Computed values

Bi2Si3O9 (P63/m) / r2SCAN with spin-orbit coupling / r2SCAN Rashba fraction of the CBM spin texture: 0.00 % / r2SCAN VBM valley splitting: 0.000 meV
Sr4HfO6 (R-3c) / r2SCAN with spin-orbit coupling / r2SCAN Rashba fraction of the CBM spin texture: 0.00 % / r2SCAN VBM valley splitting: 0.000 meV
AuIn5Se8 (P-42m) / r2SCAN with spin-orbit coupling / r2SCAN Rashba fraction of the CBM spin texture: 0.00 % / single-axis share of the spin texture at the conduction band minimum in r²SCAN: 50 % / overall proportion of CBM spin polarization along one axis from r2SCAN: 50 % / r2SCAN VBM valley splitting: 0.000 meV
SrHgS2 (R-3m) / r2SCAN with spin-orbit coupling / r2SCAN Rashba fraction of the CBM spin texture: 0.00 % / r2SCAN VBM valley splitting: 0.000 meV
Mg16TeSe8S7 (I-42m) / r2SCAN with spin-orbit coupling / r2SCAN Rashba fraction of the CBM spin texture: 0.00 % / r2SCAN VBM valley splitting: 0.000 meV
LiBiS2 (R-3m) / r2SCAN with spin-orbit coupling / r2SCAN Rashba fraction of the CBM spin texture: 0.00 % / r2SCAN VBM valley splitting: 0.000 meV